Simulation summary

crystal & symmetry & system & method & remark & theoretical electronic band gap [eV] & experimental value \\
\hline
La4CuAlO8 & C2/m & -2.4% biaxial strain in the (010) plane & DFT-PBEsol & doubtful: the gap is so narrow that the bands may be crossed or inverted & 0.1 & - \\
CuAu-ordered AlInAs2 & P-4m2 & - & GW (G₀W₀@PBE) & - & 1.2 & - \\
BaCaTi2O6 & Fm-3m & on the lattice of BaSrTi2O6 & DFT-r2SCAN & - & 2.2 & - \\
AuAsO$_2$ & R-3m & - & DFT-PBE & - & 0.3 & - \\
Pb$_2$HfSnO$_6$ & Pmm2 & +0.8% uniaxial strain along [100] & HSE06@PBE & - & 3.5 & - \\
Cu$_2$NI & C2 & - & PBE+D3(BJ) & - & 0.0 & - \\
B3 ZnO & - & +3% biaxial strain in the (111) plane & DFT-PBEsol & - & 0.5 & unstrained ZnO (zinc blende, F-43m): band gap = 3.27 eV \\
MnFe2 & Fmmm & +1.5% shear strain between [001] and [100] & DFT-PBEsol & - & 0.0 & - \\
Ta$_2$O$_5$ & Cmmm & - & AM05 & - & 2.0 & Ta2O5 (phase not stated): band gap = 3.9 eV \\
Sr2HfRuO6 (strontium hafnium ruthenium oxide) & P4/mcc & - & DFT (LDA) & - & 0.0 & - \\
alpha-SnO & P4/nmm & -2.4% biaxial strain in the (001) plane & r²SCAN+rVV10 & - & 0.0 & unstrained SnO (P4/nmm): band gap = 0.7 eV (indirect, optical absorption) \\
zinc-blende GaSb & F-43m & -2.4% uniaxial strain along [001] & TASK & - & 1.0 & unstrained GaSb (F-43m): band gap = 0.73 eV (298 K) \\
ordered YSc$_{0.5}$Ga$_{0.5}$N$_2$ & R3m & - & DFT-HSE06 & - & 1.5 & - \\
Ag11CuSn4 & Pmm2 & +2.4% biaxial strain in the (001) plane, other dimensions held & DFT-PBE & - & 0.0 & - \\
ordered CdSn$_{0.25}$Ge$_{0.25}$Si$_{0.5}$N$_2$ & P1 & - & HSE06@PBE & - & 2.2 & - \\
InAl$_5$N$_6$ & P3m1 & - & DFT (LDA) & - & 1.4 & - \\
ordered Ti$_{0.5}$Zr$_{0.5}$SSe & P3m1 & - & DFT-r2SCAN & doubtful: the gap is so narrow that the bands may be crossed or inverted & 0.1 & - \\
NbOs$_2$ & Fd-3m & - & DFT-PBEsol & - & 0.0 & NbOs2 (phase not stated): band gap = 0 eV (a metal, no gap) \\
scheelite-type KO$_4$I & - & on the lattice of KO4Br & DFT-PBEsol & - & 2.2 & - \\
ordered Na$_{0.5}$Li$_{0.5}$Cl & P4/mmm & - & DFT (LDA) & - & 5.6 & - \\
Zn2SeTe & R3m & - & PBE0@PBE & - & 2.1 & ZnSe0.5Te0.5 (alloy, F-43m): band gap = 2.12 eV \\
Sc$_2$InBi$_3$ & P-6m2 & - & DFT-PBE & - & 0.0 & - \\
BiBr$_3$ & - & ultrathin sheet & DFT-HSE06 & - & 3.8 & - \\
ordered AlSe$_{0.5}$S$_{0.5}$ & P-6m2 & - & GW (G₀W₀@PBE) & doubtful: differences from other cells or methods may come from unequal k-meshes, smearings or other settings & 2.1 & - \\